Computed values

Q: What does PBEsol+DMFT give for Ba2Ti5O9 (space group P4/mmm)?
A: The largest screened d-shell local moment in the paramagnetic phase is 0.255 μB and the largest equal-time local magnetic moment of any d shell is 1.443 μB.

Q: What does PBEsol give for a ruthenium atom occupying a titanium lattice site (Ru_Ti) (site 2 of 2) in gamma-trititanium pentoxide (1 in 12)?
A: The electronic DOS in a window of about ±0.4 eV centered on the Fermi energy is 0.608 states/eV per atom, the spin polarization around the Fermi energy is 5.43 %, the total spin magnetic moment of the cell is 0.886 μB and the highest spin moment of any atom is 0.113 μB.

Task: estimate the PBEsol result for a cesium atom occupying a rubidium lattice site (Cs_Rb) in Rb2NiF5 (space group P4/mmm) (1 in 8).
Answer: electronic DOS in a window of about ±0.4 eV centered on the Fermi energy 0.206 states/eV per atom, spin polarization around the Fermi energy 7.62 %, total spin magnetic moment of the cell 0.334 μB and highest spin moment of any atom 0.068 μB

Q: What does r2SCAN give for Se substituting for Sb (site 4 of 5) in In7PAsSb5 (space group P1) (1 in 10) (remark: doubtful)?
A: The substitution energy is -0.27 eV.

Task: estimate the PBEsol result for a neutral Hf vacancy in HfZr2CrN4 (space group I-4m2) (32-atom cell) (remark: doubtful).
Answer: total spin magnetic moment of the cell 10.04 μB

Task: estimate the PBEsol result for La4AgAl (space group P4/mmm).
Answer: calculated band gap 0.00 eV

Task: estimate the HSE06 result for the (11-20) GeSi6C surface (space group R3m) (7.4 Å film) (remark: doubtful).
Answer: calculated band gap 0.22 eV

Q: What does PBEsol give for ordered SrMg1.5Cd0.5SbBi (space group Cm)?
A: The average volume per atom is 30.4 Å3/atom.

Task: estimate the PET-OMat-S (machine-learned potential) result for ScAl4As3Se3 (space group Pmm2).
Answer: isotropic aggregate V_S 2.124 km/s and θ_D^el 238.6 K

Q: What does SG4 give for a neutral vacant oxygen site (Va_O) (next to 1 Al and 1 Si) in langasite-type Ca3Al3Si2TaO14 (46-atom cell)?
A: The calculated maximum gap around the Fermi energy is 3.468 eV and the calculated energy separation between the highest filled and lowest empty states is 3.468 eV.

Task: estimate the r2SCAN result for Zn2VO4 (space group Fd-3m).
Answer: crystallographic density D_x 5.513 g/cm^3, average nearest-neighbour interatomic distance 1.897 Å, lattice constant a 8.397 Å and mean bond length at the Zn site for 6-fold coordination 2.100 Å
Measurements on it find a density of 5200 kg/m³ and a = 8.38 Å (inverse spinel).

Task: estimate the PBEsol result for a neutral phosphorus antisite on the gallium site (P_Ga) (site 1 of 4) in ordered In0.25Ga0.75P0.75As0.25 (space group Cm) (32-atom cell, from the pure elements).
Answer: formation energy 2.55 eV

Q: What does r2SCAN give for Pd substituting for Al in RuAl2 (space group I4/mmm) (1 in 18)?
A: The reflectance R at λ = 589 nm is 41.39 %, the n at 589 nm is 4.084, the Im(ñ) at 589 nm is 1.423, the n at 193 nm is 2.228 and the Im(ñ) at 193 nm is 2.357.

Q: What does PBEsol give for the (10-10) Y3Ni2AuIn3 surface (space group P-62m) (13.0 Å film)?
A: The surface energy γ is 1.47 J/m².

Q: What does LDA give for a tin atom occupying an indium lattice site (Sn_In) (site 4 of 5) in In5Ga2PSb6 (space group R3m) (20% Sn)?
A: The calculated energy separation between the highest filled and lowest empty states is 0.000 eV.

Task: estimate the LDA result for FeNiCu2 (space group P4mm).
Answer: net magnetization 0.71 Bohr magnetons per atom

Task: estimate the MS1 result for GdNi4As2 (space group P42/mnm) (remark: doubtful: it includes the strain energy of another functional's geometry).
Answer: ΔE_f -0.62 eV per atom

Task: estimate the r2SCAN result for SrAu4Zn6 (space group P-6m2).
Answer: electronic DOS in a window of about ±0.4 eV centered on the Fermi energy 0.354 states/eV per atom

Q: What does r2SCAN give for Ti substituting for Mo in Ta4Mo2RuCo (space group R-3m) (1 in 8)?
A: The substitution energy is 0.88 eV.

Q: What does HSE06 give for the (11-20) Ti3AgS6 surface (space group R-3) (5.8 Å film)?
A: The E_vac − E_VBM is 5.05 eV.

Q: What does r2SCAN give for the (001) surface of LaIrGe (space group P213) (9.7 Å film)?
A: The average nearest-neighbour interatomic distance is 2.558 Å, the slab thickness between the outermost nuclei is 8.392 Å and the minimum interatomic distance is 2.357 Å.

Q: What does LDA give for a chlorine atom occupying an oxygen lattice site (Cl_O) (next to 1 Ir and 1 W) in NbWIrO9 (space group P3) (1 in 27) (remark: doubtful: it includes the strain energy of another functional's geometry)?
A: The substitution energy is 1.05 eV.

Q: What does rev-vdW-DF2 give for the (110) NaAlSe2 surface (space group I-42d) (4.7 Å film)?
A: The E_vac − E_VBM is 5.63 eV.

Task: estimate the PBEsol result for the (11-20) ordered Ga0.5Al0.5P surface (space group R-3m) (9.6 Å film).
Answer: electron affinity 4.38 eV